Mg4Cd2TeSe5 (P1), -2% uniaxial strain along [001] / GGA-PBEsol / distance from magnesium to the furthest atom in its first coordination sphere 2.755 Å / average strain perpendicular to the loading direction 0.716 %
strontium magnesium titanium oxide (SrMg2Ti2O7) (Imm2), -1% uniaxial strain parallel to [100] / r²SCAN / distance from magnesium to the furthest atom in its first coordination sphere 2.220 Å / average strain perpendicular to the loading direction 0.389 %
MgHgSn2As3P (P1), (001)-plane biaxial strain: +1.5% / r²SCAN / distance from magnesium to the furthest atom in its first coordination sphere 2.640 Å / out-of-plane strain normal to (001) -1.776 %
magnesium tetraphosphide (P2_1/c), under an applied pressure of 5 GPa / r²SCAN / distance from magnesium to the furthest atom in its first coordination sphere 2.775 Å / relative volume change -6.561 %
Mg3Hf4Zr2 (P-1) / r²SCAN / distance from magnesium to the furthest atom in its first coordination sphere 3.238 Å
magnesium zinc oxide (Mg3ZnO4) (C2/m), under an applied pressure of 1.5 GPa / r²SCAN / distance from magnesium to the furthest atom in its first coordination sphere 2.102 Å / relative volume change -0.833 %
Mg6SO3Se2 (P1), (100)-plane biaxial strain: +2% / r²SCAN / distance from magnesium to the furthest atom in its first coordination sphere 2.241 Å / out-of-plane strain normal to (100) -1.370 %
magnesium zinc oxide (MgZnO2) (Pmn2_1), (001)-plane biaxial strain: +1.6% / r²SCAN / distance from magnesium to the furthest atom in its first coordination sphere 1.992 Å / out-of-plane strain normal to (001) -2.555 %
MgZrCo intermetallic (Cmcm), under an applied pressure of 6 GPa / r²SCAN / distance from magnesium to the furthest atom in its first coordination sphere 2.542 Å / relative volume change -6.658 %
high-pressure clinoenstatite (MgSiO3) (C2/c), at 2 GPa / HSE / distance from magnesium to the furthest atom in its first coordination sphere 2.319 Å / relative volume change -1.902 %
Mg3VO4 (P2/c), -1.2% biaxial strain in the (100) plane / HSE / distance from magnesium to the furthest atom in its first coordination sphere 2.112 Å / out-of-plane strain normal to (100) 0.612 %
MgGa2Se2Te2 (C2), (100)-plane biaxial strain: +1% / r²SCAN / distance from magnesium to the furthest atom in its first coordination sphere 2.812 Å / out-of-plane strain normal to (100) -0.979 %
magnesium yttrium fluoride (MgY2F8) (C2/m), +1.5% uniaxial strain parallel to [010] / r²SCAN / distance from magnesium to the furthest atom in its first coordination sphere 2.015 Å / average strain perpendicular to the loading direction -0.304 %
Mg2ZnO3 (Immm) / r²SCAN / distance from magnesium to the furthest atom in its first coordination sphere 2.111 Å
magnesium nickel oxide (Mg2NiO3) (Immm), -0.5% uniaxial strain parallel to [100] / HSE / distance from magnesium to the furthest atom in its first coordination sphere 2.098 Å / average strain perpendicular to the loading direction 0.106 %
Ca4MgTe5 (Immm), -1% biaxial strain in the (001) plane / r²SCAN / distance from magnesium to the furthest atom in its first coordination sphere 3.133 Å / out-of-plane strain normal to (001) 0.636 %